Si, Pd at a substitutional site, charge -1, spin 1/2, about C1 symmetry, nucleus: Si with 4 Si at 2.35 to 2.36 Å, 6.0 Å from the atom with the most spin; r²SCAN on HSE06 geometries (remark: not the lowest state that a search found; the ground state is unsure; the isotropic part lacks core polarization); isotropic ²⁹Si hyperfine coupling a -35.9 MHz; axial ²⁹Si hyperfine coupling b (A∥ = a + 2b) -3.99 MHz